Calculated properties

anatase (TiO₂), N_O, net spin 2 μB at charge +3 and 1 μB at charge +2, in a metastable form at charge +2
functional: r²SCAN
remark: one charge is never the lowest (negative U); this method missed its lab check
(3+/2+) defect level above the top of the valence band: 1.37 eV
(3+/2+) defect level below the bottom of the conduction band: 1.15 eV

OH-terminated β-Ga₂O₃(010) with 5.8 terminal OH/nm² plus 5.8 bridging OH/nm², reaction OH* + H2S → SH* + H2O (surface group's replacement), 1.37 nm² cell
functional: ωB97M-V//r2SCAN+rVV10
remark: not checked against measurements; the barrier may be largely the molecule's release from another site
barrier height referenced to the adsorbed state: 0.48 eV
transition-state energy relative to the separated reactants: -0.05 eV
reverse activation barrier measured from the adsorbed final state: 0.61 eV
overall activation energy, largest rise from any state to a later one, with desorption included: 0.48 eV

polar orthorhombic (Pca21) HfO2 with Se on 3.12% of the anion sites, stress-free, Hf32O62Se2 cell, uniform polarization reversal with oxygen crossing the cation planes, through Pbcm
functional: HSE06 on r2SCAN+rVV10 geometries
remark: not checked against measurements
polarization switching barrier: 125.6 meV per formula unit

single Sr atom on freestanding monolayer 1H-WS₂ with an O_S substitutional defect in the upper face, where it lands from below
functional: r2SCAN+rVV10
remark: the spin state depends on the k-mesh
atomic moment of strontium by Hirshfeld analysis: 0.70 μB
total magnetic moment: 2 μB

TiSi2 [Fddd], interstitial P, another low site, P takes a site of Si and pushes that atom out, P next to 5 Ti and 8 Si, host Si displaced off the lattice sites, 0.04 Å from the nearest ideal Si site
functional: r²SCAN
remark: not checked against measurements; the lowest interstitial has a host atom off its site, which may take a high barrier to reach
relative energy E_rel with respect to the site most favoured by r2SCAN (P with 5 Ti and 9 Si neighbours, host Si pushed off its lattice site, no zero-point correction): 0.01 eV

gas-phase protolysis Cu(P(CH3)3)Cp + HI → Cu(P(CH3)3)I + CpH
functional: ωB97X-D3(BJ)
r_H–C (new bond in product 2): 1.11 angstrom
MBO of the newly formed H–C bond in product 2: 0.92

Pt₂Si [I4/mmm], free-standing (101) nanofilm (thickness 2.96 nm), 27 atomic layers, both faces Pt-terminated and cut 0.82 Å above the next Si layer
functional: r²SCAN
remark: not checked against measurements
formation energy per atom relative to the parent bulk crystal at 0 K: 0.092 eV atom⁻¹
excess energy per unit nominal surface area at 0 K: 1.40 J/m2

diffusion of the interstitial C along the coincidence interface of Al3Sc(111) with Ru(0001), matched at 3:13 surface cells, rotated by 16.1°, Ru strained by 2.7% and 2.7%
functional: RPBE
remark: the same calculation in r2SCAN missed its lab check; an idealized interface
E_segr vs the same defect in bulk Al₃Sc (<0 = bound): -0.54 eV

pristine monoclinic HfO₂(1̄11), C atom (in C2H5; bonded to 3 H and C) of the adsorbed product of the step GaEt3 → GaEt2* + Et*, coverage 0.76 per nm²
functional: r2SCAN ΔSCF on r2SCAN+rVV10 geometries
remark: its lab check passed, but had no case like this; the product may have lower forms
C 1s binding energy (referenced to the vacuum level of the adsorbate-free surface, calibrated to one measured line): 289.32 eV

C on O's site with added H near the interface of amorphous HfO2 on amorphous In3GaZn2O8, 0.5 Å into the amorphous In3GaZn2O8 from interface 1
functional: HSE06
remark: one site in one model; the passivant doesn't stay bonded at the defect
integrated spin density in charge state +4: 1 μB
largest atomic Hirshfeld spin population, on Ga, charge state +4: 0.32 μB

amorphous HfO₂ sandwiched between Ti₃AlC(001) electrodes, interstitial O (1.8 Å into the amorphous HfO2 from the electrode's outer plane; nearest its centre are O at 0.0 Å, Al at 1.8 Å and Hf at 2.0 Å) in a stack
functional: PBEsol on r2SCAN geometries
remark: atoms' shifts narrowly missed their lab check; one small model of the interface; the stack's own moments are left out
defect-induced initial-state Ti 2p CLS of a single atom at 3.6 Å from the centre of the defect: -0.02 eV
defect-induced initial-state Hf 4f CLS of a single atom at 3.7 Å from the centre of the defect: 0.15 eV
defect-induced initial-state Ti 2p CLS of a single atom at 3.8 Å from the centre of the defect: 0.02 eV

reactant complex of the gas-phase ligand exchange AlH(CH3)2 + Si(CH3)3(N(CH3)2) → Al(N(CH3)2)(CH3)2 + SiH(CH3)3, singlet
functional: ωB97X-D3(BJ)
entropy difference ΔS vs. free reactants (298 K, 1 bar): -212.7 J/(mol K)
Hirshfeld charge of the first reactant fragment: -0.32 e

amorphous In-Zn-O with In:Zn = 1:3, O atom (bonded to 1 In and 2 Zn; 3.93 Å from the defect) at an O vacancy with one H 3.4 Å away (charge -1; as H on metal; the missing O was bonded to 4 Zn; the metals nearest to the vacant site are In at 1.8 Å, Zn at 1.9 Å, Zn at 1.9 Å, Zn at 2.7 Å and Zn at 3.1 Å)
functional: r²SCAN
remark: such values missed their lab check; a learned potential made the glass; it may ionize in a larger cell; metals trap two of the electrons, and in HSE06 such forms are almost never as stable as charge +1; the sign means little, as η is near 1
¹⁷O quadrupole coupling constant (C_Q): 2.59 MHz
quadrupolar asymmetry: 0.94

perovskite SrZrO₃:Sc,Nb (1 Sc_Zr + 1 Nb_Zr per 8 f.u.), lowest arrangement found, stress-free, space group P-1, pseudocubic axes a ≤ b ≤ c
functional: PBEsol on r2SCAN+rVV10 geometries
remark: not checked against measurements
mean Born dynamical charge of niobium in the a direction: 6.86 e
⟨Z*_bb⟩ of Nb: 7.18 e
site-averaged BEC of Nb along c: 7.33 e
mean Born dynamical charge of scandium in the a direction: 4.71 e
⟨Z*_bb⟩ of Sc: 4.59 e
site-averaged BEC of Sc along c: 4.66 e

HfSiO₄ [I4₁/amd], platinum diffusing interstitially, path: the lowest for long-range travel along one line, charge 0
functional: r²SCAN
remark: not checked against measurements
diffusion barrier at -1.5% volume change under isotropic (hydrostatic) strain: 0.854 eV
diffusion barrier at +1.5% volume change under isotropic (hydrostatic) strain: 0.767 eV
activation energy for migration under -2% biaxial strain in the (001) plane: 0.926 eV
activation energy for migration under +2% biaxial strain in the (001) plane: 0.643 eV
minimum hopping barrier among orientations at ε = -1% under uniaxial stress σ ∥ [100]: 0.898 eV
minimum hopping barrier among orientations at ε = +1% under uniaxial stress σ ∥ [100]: 0.816 eV

otherwise H-terminated Si(001)-(2×1), reaction Ga(CH3)2* + H* → GaCH3* + CH4(g) (elimination from an adsorbed fragment; the group's CH3 leaves with the other site's H, and its Ga atom bonds to that site) at neighbouring atoms of two dimers in one row (Si-Ga(CH3)2 and Si-H), 2.36 nm² cell
functional: rev-vdW-DF2//r2SCAN+rVV10
remark: not checked against measurements
reaction energy ΔE with the products at infinite separation: 0.30 eV
reaction energy to the adsorbed products, before desorption: 0.18 eV
volatile by-product desorption energy: 0.12 eV

thermal ALD of Rh on Rh(100) from [RhCl(CO)2]2, then O3, doses: 10 Pa for 2 s then 100 Pa for 10 s, with 5 s purges
functional: a mean-field microkinetic model on RPBE//rev-vdW-DF2 (worse than guessing on published processes)
remark: this model missed its lab check; the model has no sink for the precursor's carbon, so any that stays limits growth; no sign that the precursor is stable; saturation is unsure, as dense layers rebuild the surface
high-temperature end of the ALD window for a scan from 50 to 400 °C: 175 °C

N on Si's site with added H near the interface of SiO2 on Si(001) (model 2), 0.8 Å into the amorphous SiO2 from interface 1
functional: HSE06
remark: one site in one model; its rebonding leaves an atom further out short of a bond; its depth differs with its charge; this method missed its lab check
A_iso(29Si) of the atom with the highest spin population, q = +1: -427.4 MHz

surface reaction Al(CH₃)₂(ads) + MoO₂I₂(ads) → Al(CH₃)₂I(ads) + MoO₂I(ads) on Mo(111)
functional: harmonic transition-state theory on RPBE//rev-vdW-DF2
remark: a bond is so stretched that an adsorbate may be little more than its pieces; the barrier may be far too high, as the path may not begin at the reactant's lowest pose; the path's real top is probably higher; only an estimate, as no saddle converged
log₁₀(k_1/s⁻¹), forward step, per site with θ = 1 for each adsorbed reactant, T = 200 °C: -5.7
log₁₀(k_1/s⁻¹), forward step, per site with θ = 1 for each adsorbed reactant, T = 300 °C: -2.6
log₁₀(k_1/s⁻¹), forward step, per site with θ = 1 for each adsorbed reactant, T = 400 °C: -0.4

a single Co adatom on two layers of pseudomorphic Cu on Ru(0001)
functional: PBEsol
remark: not checked against measurements; the added element's arrangement is assumed
activation energy for adatom hopping along the easiest direction: 0.134 eV
activation energy for adatom exchange with a surface atom: 0.212 eV

SiCl₄* dissociation to SiCl₃* + Cl* on the Ni/Si termination of NiSi(111), EtCp-precovered at 1.9 nm⁻², 1.54 nm² cell
functional: harmonic transition-state theory on rev-vdW-DF2
remark: this method missed its lab check on clean surfaces' barriers; may be too fast, as any rise to the separated fragments isn't counted
log10 of the forward rate constant in s⁻¹ at 200 °C: 7.0
log10 of the forward rate constant in s⁻¹ at 300 °C: 7.9
log10 of the forward rate constant in s⁻¹ at 400 °C: 8.6
log10 of the reactive sticking coefficient at 300 °C, neglecting site blocking by the layer: -4.1

a free-standing (110) film of 8 cation layers cut from monoclinic (P21/c) Hf0.5Zr0.5O2, Hf and Zr in alternate planes, with 1 × (3 O replaced by 2 N) on each face per 38 Å² cell
functional: PBEsol on r2SCAN+rVV10 geometries
remark: not checked against measurements
surface energy σ (mean of both faces, relative to the crystal and free NH3 and H2O at 0 K): 3.33 J/m2
ΔE vs. bulk m-phase (P21/c) and free NH₃ and H₂O at 0 K: 991.9 meV per cation
relative energy of the parent bulk polymorph, referenced to bulk monoclinic P21/c: 0.1 meV per cation
substitution energy relative to the bare film per 3 O replaced with 2 N, with NH₃ as reactant and H₂O as product (negative if favourable): 4.476 eV
absolute vacuum-level difference between the two surfaces: 0.29 eV

amorphous In-Ga-Zn oxide (In:Ga:Zn = 2:3:1), Ga atom (bonded to 4 O; 3.28 Å from the defect) at an O vacancy holding one H (charge +1; as H on metal; the missing O was bonded to 2 Ga and 1 Zn; nearest metals Ga at 1.7 Å, Zn at 2.2 Å, Ga at 2.2 Å, Zn at 2.8 Å and Ga at 3.2 Å)
functional: r²SCAN
remark: such values missed their lab check; a learned potential made the glass; includes a lasting rearrangement of the glass
⁷¹Ga quadrupolar coupling constant C_Q: 19.9 MHz
quadrupolar asymmetry: 0.79

aqueous conversion of [Cu(NH3)3(H2O)3]³⁺ (octahedral, singlet) to [Cu(NH3)3(H2O)3]³⁺ (octahedral, triplet)
functional: LC-ωPBE-D3(BJ)/SMD//B3LYP-D4 with no outer waters
remark: not checked against measurements
ΔG°(25 °C): 8.9 kJ mol⁻¹